Simulation summary

- BaCl2, (001) film, about 9 Å thick, with F for the outermost Cl: optB88-vdW valence band maximum below the vacuum level 6.34 eV
- RbYCdAs2 (Cmc21): PET-OMat-S (machine-learned potential) Hill-averaged shear modulus GH 22.00 GPa, Hill Young's modulus EH 55.46 GPa